Simulation summary

We ran BEEF-vdW against the same structure on LiAlO2 in I-42d (compare: structure) and found that its energy above the lower-energy structure in the trial report (BEEF-vdW) is -22 meV atom⁻¹.
We ran BEEF-vdW against the same structure on NaAlSi3O8 in P-4 (compare: structure) and found that its energy above the lower-energy structure in the trial report (BEEF-vdW) is 31 meV atom⁻¹.
When V2O5 in C2/m (compare: structure) is calculated with BEEF-vdW against the same structure, the energy above the lower-energy structure in the trial report (BEEF-vdW) is 40 meV atom⁻¹.